Computed values

Calculations on a surface Mo atom (bonded to H and 10 Mo, and to C of the adsorbate; level with the adsorbate-free surface's top heavy atom; one of 3 alike) beside intact adsorbed (2,4-dimethylpentadienyl)(ethylcyclopentadienyl)ruthenium on uncovered (110) face of molybdenum (adsorbate coverage of 0.89 per nm²) with r2SCAN ΔSCF on r2SCAN+rVV10 geometries (remark: its lab check passed, but had no case like this; partly dissociated, with a bond stretched by over 18%) yield a Mo 3d5/2 core-electron binding energy (CEBE) from EF on a scale anchored to one measured line of 227.68 eV, a Mo 3d5/2 binding energy shift relative to the substrate peak of -0.21 eV, a Mo 3d5/2 CLS in the initial-state approximation, relative to the substrate peak of -0.12 eV and a final-state (screening) contribution to the Mo 3d5/2 binding energy shift from the substrate line of -0.09 eV.